Within hybrid DFT (HSE06), holes in the valence band of NaCl-type ErP is found to have a thermopower at 600 K for a doping level of 1e+18 cm⁻³ of -10 μV K⁻¹, a thermopower at 600 K for a doping level of 1e+19 cm⁻³ of -10 μV K⁻¹, a thermopower at 600 K for a doping level of 1e+20 cm⁻³ of -7 μV K⁻¹ and a thermopower at 600 K for a doping level of 1e+21 cm⁻³ of 26 μV K⁻¹. Within r2SCAN + SOC, holes in the valence band of 2H-LiNbS2 (remark: The undoped crystal's own electrons and holes change the coefficient by 10 μV/K or more up to 10¹⁸ per cm³ at 900 K, and the second set's often at heavier doping and lower temperature too. Those values hang on the gap, and on giving electrons and holes the same relaxation time. r2SCAN usually makes a gap too narrow. HSE06 gives these bands a gap of 1.13 eV) is found to have a thermopower at 600 K for a doping level of 1e+18 cm⁻³ of 508 μV K⁻¹, a thermopower at 600 K for a doping level of 1e+19 cm⁻³ of 314 μV K⁻¹, a thermopower at 600 K for a doping level of 1e+20 cm⁻³ of 141 μV K⁻¹ and a thermopower at 600 K for a doping level of 1e+21 cm⁻³ of 64 μV K⁻¹. Holes in the valence band of α-NaVO3 was studied in r2SCAN + SOC (remark: The holes are so heavy that they may hop rather than move in bands, which the calculation assumes), where its thermopower at 600 K for a doping level of 1e+18 cm⁻³ equals 815 μV K⁻¹, its thermopower at 600 K for a doping level of 1e+19 cm⁻³ equals 617 μV K⁻¹, its thermopower at 600 K for a doping level of 1e+20 cm⁻³ equals 418 μV K⁻¹ and its thermopower at 600 K for a doping level of 1e+21 cm⁻³ equals 222 μV K⁻¹. N-type conduction in Cu2O (Imma) was studied in HSE06 + SOC, where its thermopower at 600 K for a doping level of 1e+18 cm⁻³ equals -355 μV K⁻¹, its thermopower at 600 K for a doping level of 1e+19 cm⁻³ equals -171 μV K⁻¹ and its thermopower at 600 K for a doping level of 1e+20 cm⁻³ equals -60 μV K⁻¹.